| crystal | symmetry | measured | method | result |
|---|---|---|---|---|
| Al₆Fe₆Y | Immm | - | r²SCAN | mass per unit volume 5.27 g/cm³; energy relative to competing phases -1 meV atom⁻¹; energy of cohesion 4.46 eV/atom; D(E_F) 0.45 per eV per atom |
| Ag2CdGeSe4 | I-4 | - | r2SCAN+rVV10 | mass per unit volume 5.71 g/cm³; energy relative to competing phases 10 meV atom⁻¹; energy of cohesion 3.15 eV/atom |
| Bi₇F₁₁O₅ | C2 | - | r²SCAN | mass per unit volume 8.49 g/cm³; energy relative to competing phases -12 meV atom⁻¹; energy of cohesion 3.90 eV/atom |
| Mg3In5 | I4/mmm | - | r2SCAN+rVV10 | mass per unit volume 5.80 g/cm³; energy relative to competing phases 14 meV atom⁻¹; energy of cohesion 2.43 eV/atom; D(E_F) 0.36 per eV per atom |
| PdTi₅ | P4/mmm | - | r2SCAN+rVV10 | mass per unit volume 5.80 g/cm³; energy relative to competing phases 55 meV atom⁻¹; energy of cohesion 5.01 eV/atom; D(E_F) 1.16 per eV per atom |
| C₂TaZr₂ | C2/c | - | GGA-PBEsol | mass per unit volume 8.92 g/cm³; energy relative to competing phases 34 meV atom⁻¹; D(E_F) 0.36 per eV per atom |
| InSZr₃ | Cmcm | - | r2SCAN+rVV10 | mass per unit volume 6.67 g/cm³; energy relative to competing phases 12 meV atom⁻¹; energy of cohesion 5.71 eV/atom; D(E_F) 0.58 per eV per atom |
| Ag₂MgS₄Si | Pc | - | r²SCAN | mass per unit volume 3.80 g/cm³; energy relative to competing phases 2 meV atom⁻¹; energy of cohesion 3.77 eV/atom |
| FeGd₃O₆ | Cmc2₁ | - | r2SCAN+U | mass per unit volume 7.45 g/cm³; energy relative to competing phases 9 meV atom⁻¹ |
| GeIn₂S | I4̄2d | - | r²SCAN | mass per unit volume 4.99 g/cm³; energy relative to competing phases 16 meV atom⁻¹; energy of cohesion 3.25 eV/atom |
| PuPb3 | Pm-3m | density = 12.86 g/cm³ (probably ordered AuCu3 type, X-ray) | r²SCAN | mass per unit volume 12.50 g/cm³; energy relative to competing phases -73 meV atom⁻¹; energy of cohesion 3.28 eV/atom; D(E_F) 1.18 per eV per atom |
| potassium tellurate(IV) | P3̄ | - | r²SCAN | mass per unit volume 3.50 g/cm³; energy relative to competing phases -104 meV atom⁻¹; energy of cohesion 3.72 eV/atom |